DFT results

Formula, Space group, Method, Remark, Energy of formation [eV per atom]
HfNbS2Te2, P3m1, rVV10, -, -0.95
Hf3ScC2Te2, P3m1, WC, doubtful: it includes the strain energy of another functional's geometry, -0.93
ZrSrSO6, P312, HSE06, -, -2.28
Ga4Pd2CaSrSi2, C2, rev-vdW-DF2, doubtful: it includes the strain energy of another functional's geometry, -0.57